Calculated properties

## baddeleyite-type HfO<sub>2</sub>, Mg<sub>Hf</sub>–V<sub>O</sub> center, charge -2, on the O site with 4 Hf at 2.14 to 2.25 Å, atom: Hf with 6 O at 2.07 to 2.22 Å, 2.1 Å from the defect
r²SCAN results
remark: the vacancy's electrons may be shared out unevenly
Bader charge of Hf (ground state): 2.08 e
change in the Bader charge of Hf (from the perfect crystal): -0.57 e

## α-cristobalite SiO<sub>2</sub>(101) surface with 4.9 single silanol groups per nm², Hf atom (in C7H19HfN2O; bonded to O and 2 N, and to 2 O of the surface) of the adsorbed product of the step O-Hf(NEtMe)3* + MeOH → O-Hf(NEtMe)2(OMe)* + HNEtMe (earlier: Hf(NEtMe)4 binds at O-H and loses NEtMe as HNEtMe), coverage 0.61 per nm²
r²SCAN on r²SCAN+rVV10 geometries results
remark: the product may have lower forms
Bader charge of Hf (ground state): 2.47 e
Bader charge of Hf (with the core hole, counting its charge): 2.53 e
adsorbate's gain of Bader electrons with the core hole (which overstates the charge transfer): 0.21

## HfZrO<sub>4</sub> (space group Pc, no. 7), F<sub>O</sub>–V<sub>Zr</sub> center, polar orthorhombic phase, Hf and Zr in alternate (001) planes, charge -3, on the O site with 2 Zr at 2.04 to 2.16 Å and 1 Hf at 2.13 Å
r²SCAN results
Bader charge of Hf (one atom 4.1 Å from the defect's centre): 2.63 e

## non-crystalline HfO<sub>2</sub> confined between the (001) faces of two TiN electrodes, Hf atom (bonded to 6 O at 1.99 to 2.33 Å and 1 N at 2.42 Å; 2.6 Å into the amorphous HfO2 from the electrode's outer plane) in a stack
r²SCAN results
remark: one small model of the interface; the stack has a lower, rebuilt form
Bader charge of Hf (ground state): 2.68 e
gain of electrons on the atom with a core hole (in the bands within about 1 eV of the Fermi level): 0.59